PBEsol predicts that trigonal Hf$_3$Ta$_2$ intermetallic (P3m1, no. 156) has a formation energy of 0.2 eV atom⁻¹. r2SCAN predicts that hexagonal LaAg$_2$ intermetallic (P6/mmm, no. 191) has a formation energy of -0.3 eV atom⁻¹. PBEsol+D3(BJ) gives As2SeTe2 (C2/m) (remark: doubtful: it includes the strain energy of another functional's geometry) a formation energy of 0.0 eV atom⁻¹. PBEsol predicts that orthorhombic In$_2$GaPAs$_2$ (Imm2, no. 44) has a formation energy of -0.2 eV atom⁻¹. r2SCAN gives KScHf2O6 (Amm2) (remark: doubtful: it includes the strain energy of another functional's geometry) a formation energy of -3.4 eV atom⁻¹. PBEsol gives orthorhombic MgHf$_2$Ti intermetallic (Pmm2, no. 25) a formation energy of 0.2 eV atom⁻¹. r2SCAN predicts that trigonal Hf$_3$VC$_2$N$_2$ (P3m1, no. 156) (remark: doubtful: it includes the strain energy of another functional's geometry) has a formation energy of -0.8 eV atom⁻¹. As measured, GeO (amorphous) has a formation enthalpy of -60.8 kcal/mol (Knudsen mass spectrometry). LDA predicts that orthorhombic GeO (Cmce, no. 64) (remark: doubtful: it includes the strain energy of another functional's geometry) has a formation energy of -1.2 eV atom⁻¹. LDA gives monoclinic Pb$_5$Si$_2$C$_3$ (Cm, no. 8) (remark: doubtful: it includes the strain energy of another functional's geometry) a formation energy of 0.8 eV atom⁻¹. PW91 gives tetragonal Ga$_2$AlPAs$_2$ (I$\bar{4}$m2, no. 119) (remark: doubtful: it includes the strain energy of another functional's geometry) a formation energy of -0.4 eV atom⁻¹. rSCAN predicts that Al2InGaO6 (P-6m2) (remark: doubtful: it includes the strain energy of another functional's geometry) has a formation energy of -2.3 eV atom⁻¹. MACE-MPA-0 (machine-learned potential) predicts that Sc2GaAlO6 (R3) has a formation energy of -3.1 eV atom⁻¹.